Task: estimate the r2SCAN with HSE06's shift result for amorphous Si50Mg28Al22 oxide (remark: a learned potential made the glass).
Answer: computed Tauc gap 6.17 eV and refractive index at 633 nm 1.575

Q: What does r2SCAN with HSE06's shift give for a-SnTe (atomic ratio Sn:Te = 11:89) (remark: a learned potential made the glass)?
A: The refractive index at 1550 nm is 5.413.

Q: What does r2SCAN with HSE06's shift give for amorphous Si48Al36Zr16 oxynitride with 50% N (remark: a learned potential made the glass)?
A: The computed Tauc gap is 3.69 eV and the refractive index at 633 nm is 1.973.

Q: What does r2SCAN+rVV10 give for a-GeSbSe (atomic ratio Ge:Sb:Se = 16:35:49) (remark: a learned potential made the glass)?
A: The density is 5.185 g/cm³, the Young's modulus is 24.3 GPa, the mean coordination is 2.73, the mean bond length is 2.606 Å and the formation energy is -0.120 eV/atom.

Task: estimate the r2SCAN+rVV10 result for a-GeSbSe (atomic ratio Ge:Sb:Se = 47:13:40) (remark: a learned potential made the glass).
Answer: density 5.033 g/cm³, Young's modulus 34.7 GPa, mean coordination 3.11, mean bond length 2.528 Å and formation energy -0.0518 eV/atom

Task: estimate the r²SCAN result for amorphous Sb30Ge8Se62 (remark: a learned potential made the glass).
Answer: static dielectric constant 18.7

Q: What does r2SCAN+rVV10 give for a-Si–Al–O–N (33.6 at.% Si, 1.8 at.% Al, 54.3 at.% O and 10.3 at.% N) (remark: a learned potential made the glass)?
A: The density is 2.308 g/cm³, the Young's modulus is 80.4 GPa, the mean coordination of the cations is 3.96, the mean bond length is 1.651 Å and the formation energy is -2.58 eV/atom.

Q: What does r²SCAN give for a-Ti11.1Si10.4Nb10.1O68.4 (remark: a learned potential made the glass)?
A: The static dielectric constant is 12.0.

Task: estimate the r2SCAN+rVV10 result for a-GeTe2Se2 (remark: a learned potential made the glass).
Answer: density 4.859 g/cm³, Young's modulus 17.0 GPa, mean coordination 2.42, mean bond length 2.524 Å and formation energy -0.0639 eV/atom

Q: What does r2SCAN+rVV10 give for a-GaSbTe (atomic ratio Ga:Sb:Te = 18:32:50) (remark: a learned potential made the glass)?
A: The density is 5.671 g/cm³, the Young's modulus is 25.8 GPa, the mean coordination is 2.95, the mean bond length is 2.785 Å and the formation energy is -0.113 eV/atom.

Task: estimate the r²SCAN result for Fe7TaP2 amorphous alloy (remark: a learned potential made the glass).
Answer: density 8.485 g/cm³, mean coordination 12.2, mean bond length 2.604 Å and formation energy -0.139 eV/atom

Task: estimate the r2SCAN with HSE06's shift result for a-Ga27.3Si10.6O62.1 (remark: a learned potential made the glass).
Answer: refractive index at 633 nm 1.756

Task: estimate the r2SCAN+rVV10 result for a-Pb21.7Ba8.7Te13O56.5 (remark: a learned potential made the glass).
Answer: density 6.817 g/cm³, Young's modulus 30.0 GPa, mean coordination of the cations 4.50, mean bond length 2.375 Å and formation energy -1.55 eV/atom

Q: What does r2SCAN with HSE06's shift give for amorphous Si20Te80 (remark: a learned potential made the glass)?
A: The refractive index at 1550 nm is 3.607.

Q: What does r2SCAN with HSE06's shift give for amorphous Si/Al-doped HfO$_{2}$ (17 cation % Si and 5 cation % Al) (remark: a learned potential made the glass)?
A: The computed Tauc gap is 5.65 eV and the refractive index at 633 nm is 1.993.

Q: What does r²SCAN give for a-Si–O–N (40.4 at.% Si, 17.3 at.% O and 42.3 at.% N) (remark: a learned potential made the glass)?
A: The static dielectric constant is 7.38.

Q: What does r2SCAN+rVV10 give for a-Ti31.1Bi2.7O66.2 (remark: a learned potential made the glass)?
A: The density is 4.483 g/cm³, the Young's modulus is 116 GPa, the mean coordination of the cations is 5.78, the mean bond length is 1.984 Å and the formation energy is -3.17 eV/atom.

Q: What does r2SCAN with HSE06's shift give for a-GeTeS (atomic ratio Ge:Te:S = 11:60:29) (remark: a learned potential made the glass; this method failed a lab check: Tauc gap, between like materials)?
A: The computed Tauc gap is 0.707 eV.

Q: What does r2SCAN+rVV10 give for a-SiBN:H (5 at.% Si, 35 at.% B, 14 at.% N and 46 at.% H, mass density 1.932 g cm⁻³) (remark: a learned potential made the glass)?
A: The Young's modulus is 133 GPa, the mean coordination is 4.84, the mean bond length is 1.726 Å, the formation energy is -0.236 eV/atom and the pressure is 8.8 GPa.

Task: estimate the r²SCAN result for a-Zr17.8Ti6.6Nb5.3La3.3O67 (remark: a learned potential made the glass).
Answer: static dielectric constant 24.8

Task: estimate the HSE result for a-GaGeAsTeSe (atomic ratio Ga:Ge:As:Te:Se = 10:11.5:24:34.9:19.6) (remark: a learned potential made the glass).
Answer: computed gap without tail states 1.60 eV

Q: What does r2SCAN+rVV10 give for amorphous As41Sb20Te30Se9 (remark: a learned potential made the glass)?
A: The density is 5.455 g/cm³, the Young's modulus is 23.8 GPa, the mean coordination is 2.70, the mean bond length is 2.672 Å and the formation energy is 0.0531 eV/atom.

Task: estimate the r2SCAN with HSE06's shift result for a-SiB:H (35 at.% Si, 57 at.% B and 8 at.% H, mass density 2.278 g cm⁻³) (remark: a learned potential made the glass; this method failed a lab check: refractive index).
Answer: refractive index at 633 nm 3.359

Task: estimate the r2SCAN+D3 result for amorphous As27Ge7Te66 (remark: a learned potential made the glass).
Answer: formation energy 0.100 eV/atom

Q: What does r2SCAN with HSE06's shift give for a-Zr16.4Nb9.5Bi6.9O67.1 (remark: a learned potential made the glass)?
A: The computed Tauc gap is 4.05 eV and the refractive index at 633 nm is 2.291.

Q: What does r2SCAN with HSE06's shift give for amorphous Ge35Ga20Sb15Te30 (remark: a learned potential made the glass)?
A: The refractive index at 1550 nm is 4.564.

Q: What does r2SCAN+rVV10 give for a-In22.3Si10.6Ga4.9O62.1 (remark: a learned potential made the glass)?
A: The density is 5.371 g/cm³, the Young's modulus is 80.3 GPa, the mean coordination of the cations is 5.02, the mean bond length is 2.006 Å and the formation energy is -2.17 eV/atom.

Q: What does r2SCAN+rVV10 give for a-SbTe (remark: a learned potential made the glass)?
A: The density is 5.914 g/cm³, the Young's modulus is 20.7 GPa, the mean coordination is 2.69, the mean bond length is 2.900 Å and the formation energy is 0.0294 eV/atom.

Task: estimate the r²SCAN result for a-Nb12.9Al12.2La9.8O65.2 (remark: a learned potential made the glass).
Answer: static dielectric constant 18.6

Q: What does r2SCAN with HSE06's shift give for amorphous Ta39La30Nb16Zr15 oxide (remark: a learned potential made the glass)?
A: The computed Tauc gap is 4.65 eV and the refractive index at 633 nm is 2.120.

Task: estimate the r2SCAN+rVV10 result for a-Al24.1K13.4B3.6Si3.6O55.4 (remark: a learned potential made the glass).
Answer: density 2.395 g/cm³, Young's modulus 51.4 GPa, mean coordination of the cations 4.76, mean bond length 2.192 Å and formation energy -2.91 eV/atom

Q: What does r²SCAN give for a-In14.6Zn14.6Sn11.4O59.3 (remark: a learned potential made the glass)?
A: The static dielectric constant is 14.8.